Simulation summary

Formula; Symmetry; Case; Method; Lowest q = 0 optical phonon frequency ν_opt (minus sign if imaginary) [cm^-1]
AuZn; P6̄m2; in the unit cell of AuAl; PET-OMAD-S (machine-learned potential); 141.2